DFT results

Sr2Fe2OS2Cl2 (I4/mmm), -2% uniaxial strain along [001] by PBEsol => lowest optical phonon frequency at Γ (imaginary shown as negative) -47.48 1/cm
InScS2 (P63/mmc), -4.5% biaxial strain in the (0001) plane, other dimensions held by N12 => lowest optical phonon frequency at Γ (imaginary shown as negative) 31.39 1/cm
AuRb2H5 (I4mm) by PBEsol => lowest optical phonon frequency at Γ (imaginary shown as negative) 61.47 1/cm, one-third of the trace of the high-frequency dielectric tensor 3.278, n_avg (long-wavelength limit, mean over directions) 1.810
K6O2S (P-31m) by HSE06 => calculated bandgap energy 1.96 eV